First-principles data

## BaPdV2O8 [P-3], at 300 K
r²SCAN results
heat-carrier mean free path (median): 10 nm
median v$_{g}$ of heat-carrying phonons: 2.3 km/s
thermal-conductivity-weighted median phonon lifetime: 4.8 ps

## hexagonal MoAl$_{5}$ [P6$_{3}$22], for T = 600 K
r²SCAN results
heat-carrier mean free path (median): 14 nm
median v$_{g}$ of heat-carrying phonons: 4.2 km/s
thermal-conductivity-weighted median phonon lifetime: 3.1 ps

## CuMgAs2O7 [P21/c], at 300 K
r²SCAN results
heat-carrier mean free path (median): 28 nm
median v$_{g}$ of heat-carrying phonons: 3.1 km/s
thermal-conductivity-weighted median phonon lifetime: 7.0 ps

## orthorhombic YWN$_{3}$ [Cmcm], for T = 600 K
r²SCAN results
heat-carrier mean free path (median): 24 nm
median v$_{g}$ of heat-carrying phonons: 3.0 km/s
thermal-conductivity-weighted median phonon lifetime: 7.5 ps

## triclinic PdP$_{3}$O$_{9}$ [P$\bar{1}$], for T = 300 K
r²SCAN results
heat-carrier mean free path (median): 35 nm
median v$_{g}$ of heat-carrying phonons: 2.8 km/s
thermal-conductivity-weighted median phonon lifetime: 11 ps

## triclinic CuNbO$_{3}$F [P$\bar{1}$], for T = 300 K
r²SCAN results
heat-carrier mean free path (median): 31 nm
median v$_{g}$ of heat-carrying phonons: 3.0 km/s
thermal-conductivity-weighted median phonon lifetime: 9.1 ps

## tetragonal In$_{2}$SnS [I$\bar{4}$2d], for T = 300 K
r2SCAN+rVV10 results
heat-carrier mean free path (median): 86 nm
median v$_{g}$ of heat-carrying phonons: 1.7 km/s
thermal-conductivity-weighted median phonon lifetime: 57 ps

## orthorhombic Ca$_{4}$BiNTe [Cmcm], for T = 600 K
r2SCAN+rVV10 results
heat-carrier mean free path (median): 23 nm
median v$_{g}$ of heat-carrying phonons: 2.2 km/s
thermal-conductivity-weighted median phonon lifetime: 9.0 ps